hydroxylated alpha-phase Al2O3 (0001) with 15.3 × 10¹⁴ bridging OH groups per cm², Cl atom (in ClZr; bonded to Zr) of the adsorbed product of the step O-H* + (O)2ZrCl2* → (O)3ZrCl* + HCl (earlier: ZrCl4 binds at O-H and loses Cl as HCl, then the grafted group loses Cl as HCl to another O-H), coverage = 0.73/nm2 by r2SCAN on r2SCAN+rVV10 geometries (remark: the product may have lower forms) -> initial-state Bader charge of Cl (no core hole) -0.73 e, QTAIM charge of Cl in the presence of the core hole, including the hole's charge 0.07 e, increase in the adsorbate's Bader electron population with the core hole (an overestimate of the charge transfer) 0.27
BN in F-43m, N(B), total magnetic moment 0 μB for q = 0 and 1 μB for q = -1 by HISS + one-dimensional multiphonon theory with HSE06 coupling (remark: a lower electronic state was found; such values missed their lab check badly, and real capture can be far faster) -> electron trapping cross-section at 300 K, direct multiphonon mechanism, trap charge 0 before capture 2e-18 cm²
first transition state in the aqueous cleavage of the Ga-N bond of GaCl2(H2O)-NHGa(OH)2(H2O) (a cluster model of GaN) by H2O2 (keeping its O-O bond), 3 further explicit waters, etchant at 1 mol/L, a path on which the metal first binds the new group; at this point: Ga-O forms and H transfer by ωB97M-V/SMD//B3LYP-D4 -> WBI of the Ga–N bond to the leaving group 0.51, charge of the central Ga in Knizia's intrinsic atomic orbital scheme 1.02 e, IAO charge on the leaving N -0.94 e, Ga-O Wiberg bond order (forming bond) 0.28
β-phase Si3N4(0001) at coverages of 6.0 NH2 nm⁻² and 6.0 NH nm⁻², reaction N-SiH2(NHtBu)* + H → N-SiH2* + tBuNH2 (ligand's removal by a hydrogen atom; following N-H* + SiH2(NHtBu)2 → N-SiH2(NHtBu)* + tBuNH2; the grafted Si is bonded to one NH of the surface), simulation box cross-sectional area: 1.50 nm2 by HSE06-D3(BJ)//r2SCAN+rVV10 (remark: the saddle covers only part of the step) -> computed energy gap of the thin slab including surface states at the reaction's saddle point 1.16 eV
NiCl2(ads) → NiCl(ads) + Cl(ads) on Si-terminated NiSi2(111) at an Cl precoverage of 8.7 nm⁻², slab area 1.15 × 10⁻¹⁴ cm² per cell by rev-vdW-DF2 (remark: this method missed its lab check on clean surfaces' barriers; the surface itself rearranges; the layer rearranges into a higher form than its reference, and a lower one may exist; the saddle has no imaginary mode on a rigid slab) -> activation barrier for the back reaction starting from separately adsorbed products 0.96 eV
initially bare Nb(110), after adsorbing 3.3 O per nm², reaction H2O(g) → O(surface) + H2(g), 0.92 nm² cell by RPBE//r2SCAN+rVV10 (remark: r2SCAN+rVV10 missed its lab check) -> average reaction energy from zero to this coverage -2.16 eV
elementary step CH3CH2CH2CH* → CH3CH2CH2C* + H* on the Al/Cu-terminated θ-CuAl2(101) surface by harmonic transition-state theory on optB88-vdW//rev-vdW-DF2 (remark: the same calculation in rev-vdW-DF2 missed its lab check on barriers) -> log10(k_f/s⁻¹) at 200 °C 1.4, log10(k_f/s⁻¹) at 300 °C 3.5, log10(k_f/s⁻¹) at 400 °C 4.9, 300 °C reverse rate constant per site at unit coverages, log10(k/s⁻¹) 6.2
aqueous Ge(OH)3-OGe(OH)3 + HF reaction (Ge–O cleavage, GeO2 cluster model), 1 additional explicit water molecule(s), etchant 1 mol/L, associative pathway by ωB97M-V/C-PCM//B3LYP-D4 (remark: this method missed its lab check) -> activation free energy at 25 °C (largest rise from the reactants or any earlier minimum) 38.1 kJ mol⁻¹, base-10 logarithm of the per-bond Eyring rate in s⁻¹ at 25 °C and an etchant concentration of 1 mol L⁻¹ 6.1